Computed values

formula & space group & functional & spin moment of Co [μB] \\
\hline
inverse spinel Ga2CoO4 & Imma & MS2 & 2.50 \\